With DFT-r2SCAN, we obtain for an In atom (bonded to 6 O at 2.05 to 2.28 Å) in amorphous InGaZnO4 quenched at 270 K/ps (no defects, quench #8) (remark: such values missed their lab check, which had only other elements; a learned potential made the glass) an indium-115 quadrupolar coupling C_Q of -206 MHz and a η (EFG) of 0.56. With r2SCAN with semicore states, we obtain for an In atom (bonded to 5 O at 2.07 to 2.17 Å) in amorphous In-Ga-Zn oxide (In:Ga:Zn = 4:2:3) (defect-free, quenched sample 3) (remark: such values missed their lab check, which had only other elements; a learned potential made the glass) an indium-115 quadrupolar coupling C_Q of -281 MHz. Calculations on an In atom (bonded to 6 O; 3.14 Å from the defect) at interstitial H (charge -1; as H on metal; nearest metals Ga at 1.9 Å, In at 2.0 Å, Zn at 2.5 Å, In at 3.0 Å and In at 3.1 Å) in amorphous In-Ga-Zn-O (In:Ga:Zn = 2:1:1) with DFT-r2SCAN (remark: such values missed their lab check, which had only other elements; a learned potential made the glass; usually not the lowest form at this charge) yield an indium-115 quadrupolar coupling C_Q of -101 MHz and a η (EFG) of 0.27. Calculations on an In atom (bonded to 6 O at 2.05 to 2.49 Å) in amorphous In-Ga-Zn oxide (In:Ga:Zn = 1:2:1) (defect-free, quenched sample 4) with LAK on r2SCAN geometries (remark: such values missed their lab check, which had only other elements; a learned potential made the glass) yield an indium-115 quadrupolar coupling C_Q of 202 MHz. Calculations on an In atom (bonded to 7 O at 2.09 to 2.53 Å) in amorphous InGaO_x (In/Ga = 1/1) (no defects, quench #4) with r2SCAN with semicore states (remark: such values missed their lab check, which had only other elements; a learned potential made the glass) yield an indium-115 quadrupolar coupling C_Q of -201 MHz. Calculations on an In atom (bonded to 6 O at 2.11 to 2.27 Å) in amorphous InGaO_x (In/Ga = 3/1) (no defects, quench #2) with r2SCAN with semicore states (remark: such values missed their lab check, which had only other elements; a learned potential made the glass) yield an indium-115 quadrupolar coupling C_Q of 232 MHz. Calculations on an In atom (bonded to 5 O at 2.08 to 2.22 Å) in amorphous In-Ga-Zn-O (In:Ga:Zn = 10:1:1) (no defects, quench #3) with r2SCAN with semicore states (remark: such values missed their lab check, which had only other elements; a learned potential made the glass) yield an indium-115 quadrupolar coupling C_Q of 127 MHz. Calculations on an In atom (bonded to 6 O at 2.10 to 2.44 Å) in amorphous In-Ga-Zn-O (In:Ga:Zn = 2:1:3) (no defects, quench #1) with HSE06 on r2SCAN geometries (remark: such values missed their lab check, which had only other elements; a learned potential made the glass) yield an indium-115 quadrupolar coupling C_Q of 375 MHz.